Simulation summary

A C atom (in a molecule with no bond to the surface; bonded to H, C and N; one of 2 alike) of intact adsorbed imidazole on α-cristobalite SiO2(101) with 4.9 Q³ silanols/nm² (coverage 0.61 per nm²) was studied in HSE06 ΔSCF on r2SCAN+rVV10 geometries (remark: not checked against measurements), where its core-level C 1s binding-energy shift (relative to C bonded to H, C and N in gaseous imidazole, a mean over 2 such atoms) equals -0.27 eV.

A C atom (in C11H19O2; bonded to 4 C; one of 2 alike) of reacted 2,2,6,6-tetramethyl-3,5-heptanedione (enol) (split into C11H19O2 (on Zr) and H (on O)) on hydroxylated monoclinic ZrO2(-111) surface (4.5 bridging OH/nm²) (coverage 0.56 per nm²) was studied in r2SCAN ΔSCF on r2SCAN+rVV10 geometries (remark: not checked against measurements; other products may be lower), where its core-level C 1s binding-energy shift (relative to C bonded to 4 C in gaseous Hthd, a mean over 2 such atoms) equals -0.70 eV, its initial-state part of the C 1s shift (relative to C bonded to 4 C in gaseous Hthd, a mean over 2 such atoms) equals 0.23 eV and its final-state (screening) part of the C 1s shift (relative to C bonded to 4 C in gaseous Hthd, a mean over 2 such atoms) equals -0.93 eV.

Within PBEsol ΔSCF on r2SCAN+rVV10 geometries, a C atom (in C3H9OSi; bonded to 3 H and Si; C-Si 1.88 Å) of reacted SiMe3(OH) (split into C3H9OSi (on Hf) and H (on O)) on bare (-111) surface of monoclinic HfO2 (coverage 0.76 per nm²) (remark: not checked against measurements; other products may be lower) is found to have a core-level C 1s binding-energy shift (relative to C bonded to 3 H and Si in gaseous SiMe3(OH)) of -0.87 eV.

A C atom (bonded to N and 3 C; one of 2 alike) of intact adsorbed W(NtBu)2(NMe2)2 on clean Ru(0001) surface (coverage 0.63 per nm²) was studied in RPBE ΔSCF on r2SCAN+rVV10 geometries (remark: not checked against measurements; partly dissociated, with a bond stretched by over 18%; at best metastable, as a reacted form is lower), where its core-level C 1s binding-energy shift (relative to C bonded to N and 3 C in gaseous W(NtBu)2(NMe2)2, after adding the adsorbate-free surface's work function) equals -0.38 eV.